Computed values

| crystal | symmetry | case | theory | remark | result |
|---|---|---|---|---|---|
| Ho2SiI2 | R-3m | - | r2SCAN+rVV10 shifted to the HSE06 gap | 4f levels left out | direct contribution to the absorption coefficient at 589 nm 32 per μm |
| Zr4AuZn | P4/mmm | - | r2SCAN | - | EFG tensor eigenvalue V_zz for Au -21.2 ×10²¹ V/m²; quadrupole asymmetry parameter for gold 0.00; magnitude of C_Q(Au) 280 MHz; highest Au NQR frequency 140 MHz |
| VNi2Pt2 | C2/m | - | r2SCAN | - | EFG tensor eigenvalue V_zz for Pt -10.1 ×10²¹ V/m²; quadrupole asymmetry parameter for platinum 0.16 |
| Bi4V2O11 | P-1 | vanadium interstitial, in the growth that favours it most | r2SCAN with HSE06 band edges | further charges may be stable | defect formation energy E^f for a mid-gap Fermi level 1.36 eV |
| Ti3NbC4 | Cmmm | - | r2SCAN | - | 1D u_rms(Ti) at 298 K 0.052 Å; 1D u_rms(Nb) at 298 K 0.049 Å; 1D u_rms(C) at 298 K 0.057 Å |
| cubic Li2Se(111)/tetragonal PdSe(110) heterojunction | - | - | r2SCAN+rVV10 with HSE06 band edges | this method missed its lab check | valence band offset ΔE_v (positive if lower in PdSe) 0.52 eV |
| I41md NbAs(001) on R-3c Ba3W2O9(11-20) | - | - | r2SCAN+rVV10 with HSE06 band edges | this method failed a lab check: a barrier's change between two metals on one substrate | n-type Schottky barrier height 3.46 eV; p-type Schottky barrier height 1.46 eV |
| Nd3Os4Ge13 | Pm-3n | - | r2SCAN | - | EFG tensor eigenvalue V_zz for Os 5.51 ×10²¹ V/m²; quadrupole asymmetry parameter for osmium 0.00; magnitude of C_Q(Os) 115 MHz; highest Os NQR frequency 57.3 MHz |